DFT results

Compound, Symmetry, Case, Theory, Remark, Result
NbCr, "Pm-3m, cubic", "neutral Cr-on-Nb antisite (CrNb), in the chromium-rich limit, using a cell of 32 atoms", DFT-HSE06, doubtful: it includes the strain energy of another functional's geometry, E_form 2.76 eV
Pt2NiZn, "I4/mmm, tetragonal", "Au on the Pt site (AuPt), 1/16 substitution", DFT-r2SCAN, -, a-axis length 3.937 Å; length of lattice vector c 7.100 Å; average nearest-neighbor distance at the 12-coordinate dopant site 2.718 Å; volume change per atom 0.627 %
Sb4Te3, "C2/m, monoclinic", "Pb on the Sb site (PbSb) (site 4 of 4), 1/24 substitution", DFT-r2SCAN, doubtful: it includes the strain energy of another functional's geometry, substitution energy -0.68 eV
La2AuGe, Fm-3m, "(110) surface, 5.3 Å film", DFT-PBEsol, doubtful, DOS near EF (about ±0.2 eV) 1.201 states/eV per atom
Y2Cu3Si, Fmmm, "neutral Si vacancy, 36-atom cell, from the pure elements", DFT-HSE06, doubtful: it includes the strain energy of another functional's geometry, E_form 2.23 eV
CdBe2HgTe4, I-42m, -, DFT-HSE06, -, average electron effective mass 0.27 m0
BaN6, P21/m, "As substituting for N (site 5 of 6), 1 in 48", r2SCAN+rVV10, -, substitution energy 3.11 eV
ScAg2InO4, P-3m1, -, MACE-MPA-0 (machine-learned potential), -, incompressibility 107 GPa
PdNiGe, "P31m, trigonal", "Sn on the Ge site (SnGe) (next to 6 Ni and 3 Pd), 1/9 substitution", DFT-r2SCAN, -, DOS near EF (about ±0.4 eV) 0.319 states/eV per atom
Hf4AlP(100) surface, "I422, tetragonal", 6.5 Å thick layer, DFT (LDA), -, DOS near EF (about ±0.2 eV) 0.748 states/eV per atom
Fe3Sn, "P6_3/mmc, hexagonal", -, OFR2, -, calculated VBM–CBM gap 0.00 eV
CaMnIrGe2(100) surface, "I-4m2, tetragonal", 4.0 Å thick layer, DFT-HSE06, -, DOS near EF (about ±0.2 eV) 0.457 states/eV per atom; spin polarization P close to the Fermi level 15.67 %; max. atomic spin moment ms 4.283 Bohr magnetons
MgSc5Pt4, P4/mmm, "(101) surface, 9.8 Å film", HSE12s, -, DOS near EF (about ±0.2 eV) 0.580 states/eV per atom
Fr4TlF5, I4, "neutral F vacancy (5-fold site), 40-atom cell, from the pure elements", DFT-PBEsol, -, E_form 4.97 eV
La2H2Cl3I, P3m1, "Br substituting for Cl (site 2 of 3), 1 in 12", rVV10, -, calculated largest spacing between adjacent energy levels near the Fermi level 2.954 eV; calculated electronic gap between occupied and empty levels 2.954 eV
Hf6C3O2, C2/m, -, DFT-HSE06, -, volume 13.2 Å³ per atom
YMn3Al2Ga2O12, "C2/m, monoclinic", -, DD-RSH-CAM, not the ground state, total magnetic moment per atom 0.60 μB per atom
WMo5Co7, "R3m, rhombohedral", "Ta on the W site (TaW), 1/4 substitution", SevenNet-0 (machine-learned potential), -, substitution energy -0.42 eV
ZrAgAl, P-6m2, -, DFT-HSE06, -, DOS near EF (about ±0.2 eV) 0.456 states/eV per atom; avg. Fermi velocity vF 4.999 10⁵ m/s
Mg6Cd2Zn4Te3S9, "Pm, monoclinic", -, DFT-r2SCAN, -, calculated VBM–CBM gap 0.94 eV
La3RhNi2Sn3(10-10) surface, "P-62m, hexagonal", 19.2 Å thick layer, DFT-r2SCAN, -, average nearest-neighbour interatomic distance 2.827 Å; slab thickness d between the centres of the outermost atoms 17.92 Å; separation of the closest pair of atoms 2.631 Å
Ca2YAu3(010) surface, "Cmmm, orthorhombic", 15.2 Å thick layer, DFT-PBEsol, -, surface energy σ 0.72 J m⁻²
Sc2InAlN4, "Cmmm, orthorhombic", "Hf on the Sc site (HfSc), 1/8 substitution", DFT-r2SCAN, -, a-axis length 6.296 Å; b 8.930 Å; length of lattice vector c 3.127 Å; average nearest-neighbor distance at the 6-coordinate dopant site 2.204 Å; volume change per atom 0.409 %
Y8SbTe4Se3, "R-3m, rhombohedral", "neutral vacant Se site (VSe), calculated in a cell of 32 atoms", DFT-r2SCAN, -, average outward relaxation of the first-neighbor shell around the defect -0.035 Å; greatest distance moved by any host atom 0.068 Å